First-principles data

Compound	Space group	measured	Method	Remark	Magnetization M [μB/atom]
PbHg$_2$F$_6$ (lead mercury fluoride)	Cmce	-	r2SCAN meta-GGA	-	0.00
Na3ZnSn(PO4)3	Cc	-	HSE06 hybrid DFT	-	0.00
Mg$_5$SiP$_2$	P$\bar{1}$	-	r2SCAN+rVV10	-	0.00
AcS$_2$ (actinium sulfide)	P4bm	-	r2SCAN meta-GGA	-	0.00
TiRu$_2$P$_3$ (titanium ruthenium phosphide)	Pmn2$_1$	-	r2SCAN+rVV10	the magnetic order is undecided	0.02
Nb$_4$Ge$_3$ (niobium germanide)	Pbam	-	r2SCAN meta-GGA	-	0.00
SrMn$_2$Co$_2$Al$_2$Ge$_2$	P4mm	-	revTPSS	the magnetic order is undecided	0.49
CaIrGe2	Cmcm	-	BEEF-vdW	-	0.00
BiNbO4	P32	-	r2SCAN meta-GGA	-	0.00
NbZnAlSi	P4/nmm	-	r2SCAN meta-GGA	-	0.00
intermetallic Ti$_2$Co$_3$RhIn$_2$	P4$_2$/mcm	-	r2SCAN meta-GGA	-	0.10
Fe$_2$N (iron nitride)	P$\bar{1}$	Fe2N (ζ, Pbcn): saturation moment per atom 0.033 μB (0 K)	r2SCAN meta-GGA	-	1.05
NiSc$_2$O$_5$ (nickel scandium oxide)	P$\bar{1}$	-	r2SCAN+U	-	0.00
Au$_2$SnO$_4$ (gold tin oxide)	C2/c	-	r2SCAN+rVV10	-	0.00
ordered Ta$_{0.5}$Nb$_{0.5}$SiN$_3$	C2/c	-	r2SCAN meta-GGA	-	0.00
intermetallic W$_3$In	Fm$\bar{3}$m	-	r2SCAN meta-GGA	-	0.00
SrYAlTiO$_6$	P4$_2$/n	-	r2SCAN meta-GGA	-	0.00
Y$_4$Zr$_4$O$_5$N$_4$I$_6$	Immm	-	r2SCAN+rVV10	-	0.00
Ba$_2$MgIrO$_6$ (barium magnesium iridium oxide)	R$\bar{3}$m	-	r2SCAN meta-GGA	-	0.00
PtCrTe$_2$ (platinum chromium telluride)	C2/m	-	r2SCAN meta-GGA	the magnetic order is undecided	0.98
Li$_9$Ca$_2$AlNF$_{13}$	I4mm	-	r2SCAN meta-GGA	-	0.00
CrMoN$_2$ (chromium molybdenum nitride)	R3m	-	r2SCAN meta-GGA	-	0.00
MgTi$_3$O$_4$ (magnesium titanium oxide)	Cm	-	r2SCAN+U	the magnetic order is undecided	0.05
BiNi3O6	R3	-	r2SCAN+U+rVV10	-	0.10
Ti6AlSb	Pm-3	-	DFT (PBEsol)	-	0.00
LaInGa$_2$O$_6$ (lanthanum indium gallium oxide)	Pbcn	-	r2SCAN meta-GGA	-	0.00
Pt$_2$Al$_3$Si (platinum aluminum silicide)	P4/nmm	-	r2SCAN meta-GGA	-	0.00
HfO$_2$ (hafnium oxide)	P2$_1$/m	-	r2SCAN+U	-	0.00
AgSbTe3	R3m	-	r2SCAN+rVV10	-	0.00
SrSiN$_2$	Cmce	-	SCAN	-	0.00
KAgNiF6	F-43m	-	r2SCAN+U	-	0.00
RuCrMg2O6	No. 146	-	r2SCAN+U	-	0.00